DFT results

- WMo (space group Fd-3m): LDA computed energy gap 0.0 eV
- orthorhombic STe₂Zn₃ (space group C222, no. 21), P2 order: PET-OMat-S (machine-learned potential) energy per atom referenced to the C222 atomic arrangement -0.009 meV per atom
- CaCrS2 (space group P4/nmm): LDA magnetic moment per atom 0.8 Bohr magnetons per atom
- hexagonal AlYZn₂ (space group P6₃/mmc, no. 194): PET-MAD-S 1.6 (machine-learned potential) shear modulus (VRH average) 42.03 GPa, modulus of elasticity (Hill average) 105.3 GPa, C11 142.1 GPa, C12 47.57 GPa, C13 51.15 GPa, C33 79.27 GPa